First-principles data

formula & system & method & remark & energy of the segregated solute minus that of the solute on a substitutional site in bulk Ru [eV] \\
\hline
Ti at the [0001] Σ13 (31-40) symmetric tilt grain boundary in hcp Ru & Ru substitutional site, 0.9 Å off the boundary plane, 1 solute/0.83 nm² & r²SCAN & this method missed its lab check & -0.47 \\